DFT results

According to r2SCAN+rVV10, against HSE06's band edges, interstitial H in CuNbCl6 in Cm has a donor ionisation energy (E_C − E_D) of 0.72 eV, a H_i acceptor level above the VBM of 2.30 eV and an energy separation between the deepest defect level and the nearest band edge of 0.72 eV.
At the PBE level, the Nb-containing Σ = 5 (310) CSL boundary in Cu shows a W_sep of 3.04 J m-2, a solute segregation energy of -1.40 eV per solute, a solute embrittlement potency (EP) of -0.862 eV per solute and a segregation energy of the most weakly bound solute of -1.40 eV.
At the r2SCAN level, scandium-doped 4H-SiC with a doping concentration of 10^16.7 cm⁻³, grown at 2100 °C, an anion share of 1 and a hydrogen pressure of 10^−1 bar (remark: hydrogen from H2 or its compound with the anion, whichever gives it the lower chemical potential; in holes, at the solubility limit) shows a log10 of the doping limit in cm⁻³ of 15.98.
At the r²SCAN level, the (221) surface of ThRu3C in Pm-3m shows a specific surface energy of 2.33 J m-2.